{"formula": "clean α-Al2O3(1-102) surface", "case": "surface Al atom (bonded to 5 O, and to O of the adsorbate; 0.2 Å below the adsorbate-free surface's top heavy atom; Al-O 1.78 to 2.03 Å, Al-adsorbate O 1.81 Å) beside reacted acetylacetone (enol) (split into C5H7O2 (on Al) and H (on O)), θ = 0.82 nm⁻²", "xc": "HSE06 ΔSCF on r²SCAN+rVV10 geometries", "remark": "other products may be lower", "Al 2p3/2 binding energy shift relative to the substrate peak [eV]": 0.35}
{"formula": "F-covered AlN(0001) (3 F per 4 topmost Al)", "case": "surface Al atom (bonded to 3 N and F; 1.8 Å below the adsorbate-free surface's top heavy atom; one of 3 alike) beside reacted SiMe3Cl (split into C3H9Si (on F) and Cl (on Al)), θ = 1.00 nm⁻²", "xc": "r²SCAN ΔSCF on r²SCAN+rVV10 geometries", "remark": "its lab check passed, but had no case like this; the slab has an unscreened polarization field; the slab's own field lowers the top's lines by roughly 0.55 eV against the substrate's; other products may be lower", "Al 2p3/2 binding energy shift relative to the substrate peak [eV]": 0.93, "Al 2p3/2 core-level shift excluding final-state screening, relative to the same line of the substrate [eV]": 0.66}